- KP<sub>3</sub>I<sub>4</sub> (P-1, no. 2): r2SCAN+rVV10 theoretical least direct gap 2.03 eV
- CoAlS3 (Pnma): HSE06 theoretical least direct gap 2.44 eV